the interface of In0.3125Ga0.6875As0.5625Sb0.4375 with InAlAs (In fraction 0.25) on a (001) In0.25Al0.75As substrate was studied in HSE06 + spin-orbit coupling, where its conduction band discontinuity ΔE_c (positive if higher in In0.25Al0.75As) equals 0.434 eV, its valence band discontinuity ΔE_v (positive if higher in In0.3125Ga0.6875As0.5625Sb0.4375) equals 1.03 eV, its calculated band gap of In0.3125Ga0.6875As0.5625Sb0.4375 equals 0.466 eV and its calculated band gap of In0.25Al0.75As equals 1.93 eV. Within HSE06 + spin-orbit coupling, the interface of InAsP (P fraction 0.8125) with InAlP (In fraction 0.875) on a (001) InP substrate is found to have a conduction band discontinuity ΔE_c (positive if higher in In0.875Al0.125P) of 0.264 eV, a valence band discontinuity ΔE_v (positive if higher in InAs0.1875P0.8125) of 0.143 eV, a calculated band gap of InAs0.1875P0.8125 of 1.17 eV and a calculated band gap of In0.875Al0.125P of 1.57 eV. Within HSE06 + spin-orbit coupling, the interface of SiGe (Ge fraction 0.09375) with Si0.5625Ge0.34375Sn0.09375 on a (001) Si substrate is found to have a conduction band discontinuity ΔE_c (positive if higher in Si0.5625Ge0.34375Sn0.09375) of 0.0723 eV, a valence band discontinuity ΔE_v (positive if higher in Si0.90625Ge0.09375) of -0.569 eV, a calculated band gap of Si0.90625Ge0.09375 of 1.05 eV and a calculated band gap of Si0.5625Ge0.34375Sn0.09375 of 0.549 eV. the interface of HgCdTe (Hg fraction 0.6875) with Hg0.375Cd0.625S0.25Te0.75 on a (110) CdTe substrate was studied in HSE06 + spin-orbit coupling, where its conduction band discontinuity ΔE_c (positive if higher in Hg0.375Cd0.625S0.25Te0.75) equals 0.0610 eV, its valence band discontinuity ΔE_v (positive if higher in Hg0.6875Cd0.3125Te) equals 0.211 eV, its calculated band gap of Hg0.6875Cd0.3125Te equals 0.107 eV and its calculated band gap of Hg0.375Cd0.625S0.25Te0.75 equals 0.378 eV. Within HSE06 + spin-orbit coupling, the interface of InGaAs (In fraction 0.6875) with InAlAs (In fraction 0.3125) on a (001) In0.75Al0.25As substrate is found to have a conduction band discontinuity ΔE_c (positive if higher in In0.3125Al0.6875As) of 0.871 eV, a valence band discontinuity ΔE_v (positive if higher in In0.6875Ga0.3125As) of 0.221 eV, a calculated band gap of In0.6875Ga0.3125As of 0.405 eV and a calculated band gap of In0.3125Al0.6875As of 1.50 eV. the interface of InAlAs (In fraction 0.75) with AlAsSb (Sb fraction 0.75) on a (001) In0.875Al0.125As substrate was studied in HSE06 + spin-orbit coupling, where its conduction band discontinuity ΔE_c (positive if higher in AlAs0.25Sb0.75) equals 0.916 eV, its valence band discontinuity ΔE_v (positive if higher in In0.75Al0.25As) equals -0.208 eV, its calculated band gap of In0.75Al0.25As equals 0.766 eV and its calculated band gap of AlAs0.25Sb0.75 equals 1.47 eV. Within HSE06 + spin-orbit coupling, the interface of GaAsSb (Sb fraction 0.4375) with AlGaAs (Al fraction 0.9375) on a (001) GaAs substrate is found to have a conduction band discontinuity ΔE_c (positive if higher in Al0.9375Ga0.0625As) of -0.0524 eV, a valence band discontinuity ΔE_v (positive if higher in GaAs0.5625Sb0.4375) of 1.16 eV, a calculated band gap of GaAs0.5625Sb0.4375 of 0.866 eV and a calculated band gap of Al0.9375Ga0.0625As of 1.97 eV. Within HSE06 + spin-orbit coupling, In0.5Ga0.5As0.9375Sb0.0625/Al0.1875Ga0.8125As0.5625Sb0.4375 on InP(001) is found to have a conduction band discontinuity ΔE_c (positive if higher in Al0.1875Ga0.8125As0.5625Sb0.4375) of 0.563 eV, a valence band discontinuity ΔE_v (positive if higher in In0.5Ga0.5As0.9375Sb0.0625) of -0.190 eV, a calculated band gap of In0.5Ga0.5As0.9375Sb0.0625 of 0.562 eV and a calculated band gap of Al0.1875Ga0.8125As0.5625Sb0.4375 of 0.935 eV. the interface of GaPSb (Sb fraction 0.625) with InP on a (110) InP substrate was studied in HSE06 + spin-orbit coupling, where its conduction band discontinuity ΔE_c (positive if higher in InP) equals -0.390 eV, its valence band discontinuity ΔE_v (positive if higher in GaP0.375Sb0.625) equals 0.835 eV, its calculated band gap of GaP0.375Sb0.625 equals 0.940 eV and its calculated band gap of InP equals 1.38 eV. Si0.25Ge0.75/Si0.78125Ge0.21875 on Si0.75Ge0.25(001) was studied in HSE06 + spin-orbit coupling, where its conduction band discontinuity ΔE_c (positive if higher in Si0.78125Ge0.21875) equals -0.249 eV, its valence band discontinuity ΔE_v (positive if higher in Si0.25Ge0.75) equals 0.545 eV, its calculated band gap of Si0.25Ge0.75 equals 0.728 eV and its calculated band gap of Si0.78125Ge0.21875 equals 1.02 eV. In0.75Al0.25P0.8125Sb0.1875/GaAs0.5Sb0.5 on InP(001) was studied in HSE06 + spin-orbit coupling, where its conduction band discontinuity ΔE_c (positive if higher in GaAs0.5Sb0.5) equals -0.0809 eV, its valence band discontinuity ΔE_v (positive if higher in In0.75Al0.25P0.8125Sb0.1875) equals -0.467 eV, its calculated band gap of In0.75Al0.25P0.8125Sb0.1875 equals 1.29 eV and its calculated band gap of GaAs0.5Sb0.5 equals 0.741 eV. the interface of ZnCdSe (Zn fraction 0.3125) with Cd0.5Mg0.5S0.4375Se0.5625 on a (001) InP substrate was studied in HSE06 + spin-orbit coupling, where its conduction band discontinuity ΔE_c (positive if higher in Cd0.5Mg0.5S0.4375Se0.5625) equals 0.406 eV, its valence band discontinuity ΔE_v (positive if higher in Zn0.3125Cd0.6875Se) equals 0.647 eV, its calculated band gap of Zn0.3125Cd0.6875Se equals 1.56 eV and its calculated band gap of Cd0.5Mg0.5S0.4375Se0.5625 equals 2.61 eV. the interface of β-(Al0.125Ga0.875)2O3 with β-(Al0.75Ga0.25)2O3 on a (001) β-Al0.5Ga1.5O3 substrate was studied in a dielectric-dependent hybrid + spin-orbit coupling, where its conduction band discontinuity ΔE_c (positive if higher in β-(Al0.75Ga0.25)2O3) equals 1.13 eV, its calculated band gap of β-(Al0.125Ga0.875)2O3 equals 5.35 eV and its calculated band gap of β-(Al0.75Ga0.25)2O3 equals 6.75 eV. the interface of InGaSb (In fraction 0.3125) with In0.25Al0.75As0.4375Sb0.5625 on a (001) In0.125Al0.875Sb substrate was studied in HSE06 + spin-orbit coupling, where its conduction band discontinuity ΔE_c (positive if higher in In0.25Al0.75As0.4375Sb0.5625) equals 0.421 eV, its valence band discontinuity ΔE_v (positive if higher in In0.3125Ga0.6875Sb) equals 0.472 eV, its calculated band gap of In0.3125Ga0.6875Sb equals 0.299 eV and its calculated band gap of In0.25Al0.75As0.4375Sb0.5625 equals 1.19 eV. Si/Ge on Si0.96Ge0.04(110) was studied in HSE06 + spin-orbit coupling, where its conduction band discontinuity ΔE_c (positive if higher in Ge) equals 0.177 eV, its valence band discontinuity ΔE_v (positive if higher in Si) equals -1.08 eV, its calculated band gap of Si equals 1.11 eV and its calculated band gap of Ge equals 0.214 eV. Experiment gives the interface of Ge with Si (amorphous) a conduction band offset of 0.5 eV (Si's edge is the higher, film, a-Si/a-Ge, from optical gaps and measured zero valence offset). Experiment gives the interface of Si with Ge a valence band offset of 0.2 eV (Ge's edge is the higher, (111) face, thin Ge overlayer on (111) Si, varies with sample preparation, probably not pseudomorphic, photoemission spectroscopy). In0.25Ga0.75As0.8125P0.1875/GaAs on GaAs(001) was studied in HSE06 + spin-orbit coupling, where its conduction band discontinuity ΔE_c (positive if higher in GaAs) equals 0.132 eV, its valence band discontinuity ΔE_v (positive if higher in In0.25Ga0.75As0.8125P0.1875) equals 0.00669 eV, its calculated band gap of In0.25Ga0.75As0.8125P0.1875 equals 1.17 eV and its calculated band gap of GaAs equals 1.30 eV. Within HSE06 + spin-orbit coupling, the interface of GaAs0.0625P0.3125Sb0.625 with AlP on a (110) In0.018Ga0.982As substrate is found to have a conduction band discontinuity ΔE_c (positive if higher in AlP) of -0.158 eV, a valence band discontinuity ΔE_v (positive if higher in GaAs0.0625P0.3125Sb0.625) of 1.57 eV, a calculated band gap of GaAs0.0625P0.3125Sb0.625 of 0.625 eV and a calculated band gap of AlP of 2.04 eV. the interface of In0.3125Ga0.6875As0.25Sb0.75 with In0.125Al0.875As0.1875Sb0.8125 on a (001) GaSb substrate was studied in HSE06 + spin-orbit coupling, where its conduction band discontinuity ΔE_c (positive if higher in In0.125Al0.875As0.1875Sb0.8125) equals 0.790 eV, its valence band discontinuity ΔE_v (positive if higher in In0.3125Ga0.6875As0.25Sb0.75) equals 0.383 eV, its calculated band gap of In0.3125Ga0.6875As0.25Sb0.75 equals 0.313 eV and its calculated band gap of In0.125Al0.875As0.1875Sb0.8125 equals 1.49 eV. the interface of In0.5Ga0.5As0.0625Sb0.9375 with InAlAs (In fraction 0.8125) on a (001) In0.125Al0.875Sb substrate was studied in HSE06 + spin-orbit coupling, where its conduction band discontinuity ΔE_c (positive if higher in In0.8125Al0.1875As) equals -0.428 eV, its valence band discontinuity ΔE_v (positive if higher in In0.5Ga0.5As0.0625Sb0.9375) equals 0.545 eV, its calculated band gap of In0.5Ga0.5As0.0625Sb0.9375 equals 0.239 eV and its calculated band gap of In0.8125Al0.1875As equals 0.356 eV. Within a dielectric-dependent hybrid + spin-orbit coupling, the interface of NaSbO3 with PbHf0.25Ti0.75O3 on a (001) CaZr0.5Ge0.5O3 substrate (remark: this method failed a lab check: barrier for electrons) is found to have a conduction band discontinuity ΔE_c (positive if higher in PbHf0.25Ti0.75O3) of 0.975 eV. Within HSE06 + spin-orbit coupling, the interface of AlAsSb (Sb fraction 0.75) with ZnCdTe (Zn fraction 0.625) on a (110) GaSb substrate (remark: this method failed a lab check: barrier for electrons) is found to have a conduction band discontinuity ΔE_c (positive if higher in Zn0.625Cd0.375Te) of -0.0352 eV. Within HSE06 + spin-orbit coupling, In0.875Ga0.125As0.4375P0.5625/InP on InP(001) is found to have a conduction band discontinuity ΔE_c (positive if higher in InP) of 0.197 eV, a valence band discontinuity ΔE_v (positive if higher in In0.875Ga0.125As0.4375P0.5625) of 0.248 eV, a calculated band gap of In0.875Ga0.125As0.4375P0.5625 of 0.939 eV and a calculated band gap of InP of 1.38 eV. the interface of InAlAs (In fraction 0.5) with In0.125Ga0.875As0.125Sb0.875 on a (001) InP substrate was studied in HSE06 + spin-orbit coupling, where its conduction band discontinuity ΔE_c (positive if higher in In0.125Ga0.875As0.125Sb0.875) equals 0.202 eV, its valence band discontinuity ΔE_v (positive if higher in In0.5Al0.5As) equals -1.11 eV, its calculated band gap of In0.5Al0.5As equals 1.43 eV and its calculated band gap of In0.125Ga0.875As0.125Sb0.875 equals 0.517 eV. La0.5Bi0.5LuO3/KTa0.5Sb0.5O3 on SrZr0.5Sn0.5O3(001) was studied in a dielectric-dependent hybrid + spin-orbit coupling (remark: this method failed a lab check: barrier for electrons), where its conduction band discontinuity ΔE_c (positive if higher in KTa0.5Sb0.5O3) equals -0.626 eV. the interface of β-Ga2O3 with β-(Al0.75In0.25)2O3 on a (001) β-Ga2O3 substrate was studied in a dielectric-dependent hybrid + spin-orbit coupling, where its conduction band discontinuity ΔE_c (positive if higher in β-(Al0.75In0.25)2O3) equals 0.813 eV, its calculated band gap of β-Ga2O3 equals 5.04 eV and its calculated band gap of β-(Al0.75In0.25)2O3 equals 6.11 eV. Within HSE06 + spin-orbit coupling, the interface of HgCdTe (Hg fraction 0.6875) with Hg0.375Cd0.375Mg0.25Te on a (001) CdTe substrate is found to have a conduction band discontinuity ΔE_c (positive if higher in Hg0.375Cd0.375Mg0.25Te) of 0.560 eV, a valence band discontinuity ΔE_v (positive if higher in Hg0.6875Cd0.3125Te) of 0.284 eV, a calculated band gap of Hg0.6875Cd0.3125Te of 0.105 eV and a calculated band gap of Hg0.375Cd0.375Mg0.25Te of 0.948 eV. Within HSE06 + spin-orbit coupling, the interface of InGaSb (In fraction 0.1875) with Al0.875Ga0.125As0.0625Sb0.9375 on a (001) GaSb substrate is found to have a conduction band discontinuity ΔE_c (positive if higher in Al0.875Ga0.125As0.0625Sb0.9375) of 0.527 eV, a valence band discontinuity ΔE_v (positive if higher in In0.1875Ga0.8125Sb) of 0.491 eV, a calculated band gap of In0.1875Ga0.8125Sb of 0.425 eV and a calculated band gap of Al0.875Ga0.125As0.0625Sb0.9375 of 1.44 eV. Within a dielectric-dependent hybrid + spin-orbit coupling, the interface of β-Al0.5In0.25Ga1.25O3 with β-(Al0.375Ga0.625)2O3 on a (−201) β-(Al0.375Ga0.625)2O3 substrate is found to have a conduction band discontinuity ΔE_c (positive if higher in β-(Al0.375Ga0.625)2O3) of 0.396 eV, a calculated band gap of β-Al0.5In0.25Ga1.25O3 of 5.25 eV and a calculated band gap of β-(Al0.375Ga0.625)2O3 of 5.95 eV. the interface of NaSbO3 with PbTiO3 on a (001) K0.5Na0.5NbO3 substrate was studied in a dielectric-dependent hybrid + spin-orbit coupling (remark: this method failed a lab check: barrier for electrons), where its conduction band discontinuity ΔE_c (positive if higher in PbTiO3) equals 1.22 eV. the interface of ZnCdSe (Zn fraction 0.6875) with ZnCdS (Zn fraction 0.25) on a (001) CdS0.8125Se0.1875 substrate was studied in HSE06 + spin-orbit coupling, where its conduction band discontinuity ΔE_c (positive if higher in Zn0.25Cd0.75S) equals -0.169 eV, its valence band discontinuity ΔE_v (positive if higher in Zn0.6875Cd0.3125Se) equals 0.513 eV, its calculated band gap of Zn0.6875Cd0.3125Se equals 1.80 eV and its calculated band gap of Zn0.25Cd0.75S equals 2.14 eV. the interface of InGaAs (In fraction 0.9375) with In0.75Al0.25As0.75Sb0.25 on a (001) In0.875Al0.125As substrate was studied in HSE06 + spin-orbit coupling, where its conduction band discontinuity ΔE_c (positive if higher in In0.75Al0.25As0.75Sb0.25) equals 0.384 eV, its valence band discontinuity ΔE_v (positive if higher in In0.9375Ga0.0625As) equals -0.141 eV, its calculated band gap of In0.9375Ga0.0625As equals 0.322 eV and its calculated band gap of In0.75Al0.25As0.75Sb0.25 equals 0.565 eV. the interface of Ge with SiGe (Ge fraction 0.0625) on a (001) Si0.03Ge0.97 substrate was studied in HSE06 + spin-orbit coupling, where its conduction band discontinuity ΔE_c (positive if higher in Si0.9375Ge0.0625) equals -0.720 eV, its valence band discontinuity ΔE_v (positive if higher in Ge) equals 0.494 eV, its calculated band gap of Ge equals 0.715 eV and its calculated band gap of Si0.9375Ge0.0625 equals 0.489 eV.